DFT results

crystal  symmetry  system  functional  remark  result  expt.
SrCa2Ir  Cmcm  neutral Ca-on-Sr antisite, 24-atom cell  DFT-PBEsol  -  average DOS within approximately ±0.4 eV of the Fermi level 0.516 states/eV per atom  -
α-vanadium pentoxide  -  Mn substituting for vanadium, 25% Mn  DFT-PBEsol  doubtful: the moment doesn't fit the electron count, so bands are partly filled on this k-mesh  net μ_spin per cell 1.25 Bohr magnetons; maximum local spin moment 0.955 Bohr magnetons  -
FePd2Ni5  Pbam  neutral Fe-on-Ni antisite (site 3 of 3), 32-atom cell, from the pure elements  DFT-PBEsol  -  E_form -0.04 eV  -
LuSn₂  -  (001) film, about 8 Å thick  vdW-DF-C09  -  average DOS within approximately ±0.2 eV of the Fermi level 0.504 states/eV per atom  -
CaRhSb2  R3m  (11-20) surface, 8.5 Å film  DFT-r2SCAN  -  ionisation energy 3.86 eV  -
MgCd₂Zn₄S₇  Cm, #8  neutral Cd-site vacancy (site 1 of 2), 28-atom cell  r2SCAN+D3(BJ)  doubtful: the moment doesn't fit the electron count, so bands are partly filled on this k-mesh  net μ_spin per cell 1.835 Bohr magnetons; maximum local spin moment 0.325 Bohr magnetons  -
CV₂  -  (110) film, about 7 Å thick  DFT-HSE06  -  work function Φ 2.86 eV  -
Nb2C  P-3m1  Cd substituting for Nb, 1 in 18  r2SCAN+SOC  -  average DOS within approximately ±0.4 eV of the Fermi level 0.390 states/eV per atom  -
SrAu₃Si₂(100) slab  C2/m, #12  14.6 Å film  DFT-r2SCAN  -  surface energy 0.89 J m⁻²  -
MgCd₃Te₄  Pmm2, #25  Ga substituting for Cd (site 1 of 2), 1 in 12  DD-r2SCANH  -  calculated widest gap in the density of states around E_F 1.336 eV; maximum local spin moment 0.174 Bohr magnetons  -
plutonium monosilicide (PuSi)  Pnma, #62  Ge substituting for Si, 25% Ge  PBEsol+SOC  -  average DOS within approximately ±0.4 eV of the Fermi level 2.535 states/eV per atom; net μ_spin per cell 20.75 Bohr magnetons; maximum local spin moment 4.813 Bohr magnetons; maximum magnitude of the site-projected orbital moment 2.462 Bohr magnetons  -
NaTePO₅  P1̄, #2  -  DFT-PBEsol  -  conduction-band effective mass 1.33 m_0  -
Ag6Sn5  C2/m  -  DFT-r2SCAN  -  average DOS within approximately ±0.4 eV of the Fermi level 0.341 states/eV per atom  -
Zr₄S₇Se  -  Cl substituting for S (site 3 of 3) in a sheet, 1 in 21  DFT-r2SCAN  -  unit-cell parameter a 7.396 Å; thickness t measured between outermost atomic centres 3.156 Å; average bond length at the dopant site (3 nearest neighbors) 2.727 Å; change in the in-plane area per atom -0.471 %  -
YbCr₂Si₂(100) slab  I4/mmm, #139  5.6 Å film  DFT-r2SCAN  4f moments left out  magnetization M 1.41 μB per atom  -
V3Al  P4/mmm  (110) surface, 4.3 Å film  DFT-HSE06  -  calculated electronic band gap 0.00 eV  bulk V3Al (A15, Pm-3n): band gap 0 eV (a metal, no gap)